Computed values

compound; space group; case; method; result
zinc blende cadmium selenide; No. 216; -; derived from AFQMC on cohesion (with the RPA's size correction); correlation contribution to the cohesive energy 1.03 eV per atom
HfTi3; No. 191; double counting: fixed, bands: pbesol, kelvin: 600; PBEsol+DMFT at 600 K with a fixed double counting, paramagnetic; "paramagnet's gap by DMFT 0.0 eV; mass enhancement by DMFT 1.19; electronic heat capacity coefficient γ by DMFT, per formula unit 9.6 mJ/(mol K²); paramagnet's largest lasting local moment along one axis by DMFT 0.17 μB; largest instantaneous local moment along one axis by DMFT 1.68 μB"
Sc2SnN; P63/mmc; (10-10) surface; r2SCAN+rVV10; surface energy 1.4 J/m2
CaVO2; No. 166; -; r2SCAN+U; "density 4.40 g/cm³; energy above competing phases 26 meV/atom"
cubic perovskite AgMgF3; -; -; AFQMC on cohesion (with the RPA's size correction); "cohesive energy by AFQMC 4.159 eV per atom; share of the cohesive energy that comes from correlation 26 %"
Ag2ZrTeO6; No. 148; -; r2SCAN; magnetic moment 0.0 μB/atom
Cu7Ag; No. 47; -; r2SCAN; bulk modulus 151 GPa
Ba4MgSi2N6; No. 70; -; r2SCAN+rVV10; "shear modulus 32 GPa; Young's modulus 86 GPa"
YAs3Te6; No. 11; -; HSE06; calculated band gap 0.5 eV
Re2Be; No. 140; (001)-oriented surface; r2SCAN; surface energy 4.0 J/m2
NaAg4F5; No. 87; -; HSE06; calculated band gap 1.8 eV
HfRh6Si3P; No. 187; -; r2SCAN; calculated band gap 0.0 eV